DFT results

Cd1 Pb1 S4 Sn2 (#12) by DFT-PBEsol → calculated smallest direct gap 0.630 eV
Al1 Cu1 S1 Te1 (#9), (001)-plane biaxial strain: +1% by CAM-B3LYP+SOC → calculated smallest direct gap 5.097 eV
H2 N1 Na1 (#113), (001)-plane biaxial strain: -0.5% by DD-RSH-CAM → calculated smallest direct gap 6.133 eV
Al1 B2 N3 (#8), (001) plane strained biaxially by +2%, remaining dimensions unchanged by PBEsol0 → calculated smallest direct gap 5.205 eV
Ag1 Se1 Tl1 (#129), fixed KAgSe cell by DFT-PBEsol → calculated smallest direct gap 0.648 eV
Cd1 Se2 Te2 Zn3 (#160), uniaxial strain ∥ [11$\bar{2}$0]: +0.75% by DFT-r2SCAN → calculated smallest direct gap 0.436 eV
Cl6 Mo1 (#162), pressurized to 0.5 GPa by PBE0 → calculated smallest direct gap 2.665 eV
Li2LaAlO4 (I-42m), +2.4% biaxial strain in the (110) plane by DFT-HSE06 → calculated smallest direct gap 6.596 eV
Al1 Fr1 O2 (#227) by r2SCAN0 → calculated smallest direct gap 7.073 eV
Ba1 F6 Ni1 (#166), under uniaxial strain of +2% in the [1$\bar{1}$00] direction, other dimensions fixed by DFT-HSE06 → calculated smallest direct gap 3.900 eV
Hf2SnS6 (P-3m1) by PBEsol+SOC → calculated smallest direct gap 1.633 eV
Al2 As5 B1 Ga2 (#160) by DD-RSH-CAM+SOC → calculated smallest direct gap 0.717 eV